Simulation summary

| formula | symmetry | theory | result |
|---|---|---|---|
| YAlAc2O6 | Fm-3m | r2SCAN meta-GGA | high-frequency dielectric constant 4.40; lowest optical phonon frequency at Γ -192 cm-1; maximum phonon frequency ω_max at Γ (with NAC) 774 cm-1 |
| CuCeCsS3 | Cmcm | r2SCAN meta-GGA | high-frequency dielectric constant 6.74; min. optical phonon freq. 46 cm-1; maximum phonon frequency ω_max at Γ (with NAC) 323 cm-1; copper vibration frequency with the remaining atoms frozen 135 cm-1 |
| PaAgO3 | R-3c | r2SCAN meta-GGA | high-frequency dielectric constant 5.20; lowest optical phonon frequency at Γ 43 cm-1; maximum phonon frequency ω_max at Γ (with NAC) 769 cm-1; average polar-mode frequency ⟨ω⟩ 118 cm-1 |
| GaRhTiMg | F-43m | r2SCAN meta-GGA | high-frequency dielectric constant 21.36 |
| NaLi3S2O8 | P3 | r2SCAN meta-GGA | high-frequency dielectric constant 2.31; min. optical phonon freq. 88 cm-1; maximum phonon frequency ω_max at Γ (with NAC) 1224 cm-1; dielectric factor 1/ε∞ − 1/ε0 in the Fröhlich coupling 0.287 |
| HfZnF6 | P42/m | r2SCAN meta-GGA | high-frequency dielectric constant 2.62; lowest optical phonon frequency at Γ 72 cm-1; maximum phonon frequency ω_max at Γ (with NAC) 626 cm-1 |
| MgLiBN2 | I-4m2 | HSE06 hybrid DFT | high-frequency dielectric constant 2.93; lowest optical phonon frequency at Γ 258 cm-1; maximum phonon frequency ω_max at Γ (with NAC) 1885 cm-1 |
| ZnSb2O3Cl2 | R32 | r2SCAN meta-GGA | high-frequency dielectric constant 4.21 |